With DFT (r2SCAN), we obtain for Ta2Si (I4/mcm) a formation enthalpy of -0.60 eV/atom. In experiments on it, the formation enthalpy is -0.4367 eV/atom (tetragonal). With DFT-PBEsol, we obtain for Y3Ni4Pb4 (#71) a formation enthalpy of -0.33 eV/atom. Calculations on Ga4BAs4Sb (#160) with DFT (r2SCAN) yield a cell parameter a of 3.966 Å, a lattice parameter c of 48.81 Å, a density of 5.329 g/cc and a mean nearest-neighbour (NN) spacing of 2.366 Å. With mTASK, we obtain for GdOH (#166) ((0001) in-plane biaxial strain of +3%) a total magnetic moment per atom of 2.33 μ_B/atom. Calculations on TiPtTe4 (#10) (at 1 GPa) with LAK yield a mean density of states in a window of roughly ±0.2 eV centred on EF of 0.482 states/eV per atom. With DFT (r2SCAN), we obtain for MnPtAu2 (#123) (remark: not the ground state) a formation enthalpy of -0.34 eV/atom. Calculations on Lu2AsBi (#129) with SOGGA11 yield a formation enthalpy of -0.94 eV/atom. With DFT (r2SCAN), we obtain for In2Al2NAs3 (#115) a cell parameter a of 3.976 Å, a lattice parameter c of 11.16 Å, a density of 4.919 g/cc and a mean nearest-neighbour (NN) spacing of 2.371 Å.